{"compound": "Zn2CdHg2Se2Te3", "space_group": "P1", "system": "P1 order with 59% unlike pairs", "method": "PBEsol+D3", "remark": "doubtful: it includes the strain energy of another functional's geometry", "energy per atom referenced to the Cm-ordered phase with 54% unlike pairs [meV/atom]": -0.414}